Calculated properties

[r2SCAN meta-GGA] Gd3MnB7 [Cmcm]: magnetization M = 1.88 μB per atom
[r2SCAN meta-GGA] Pd4CuZn8 [Pmm2]: real dielectric function ε1(633 nm) = -13, ε″(633 nm) = 12
[r2SCAN+rVV10] C6H7NS [Pc]: energy spacing of the two uppermost valence bands = 0.00 eV
[r2SCAN meta-GGA] Pd3NiZrHf2As4 [Pm]: formation energy from the elements = -0.85 eV atom⁻¹
[r2SCAN meta-GGA] Ta6TiC3S6 [C2/m]: net magnetization = 0.069 T, degree of spin polarisation at the Fermi energy = 27 %
[r2SCAN meta-GGA] Ir4Ni2Fe3 [C2/m]: max. atomic-sphere spin moment ms = 3.03 μ_B
[r2SCAN meta-GGA] HfNiRhIr [Pmmm]: real dielectric function ε1(633 nm) = 9.3, ε″(633 nm) = 17
[r2SCAN meta-GGA] Li2NiSi3 [P63/mmc]: cell volume per atom = 13.2 Å³ per atom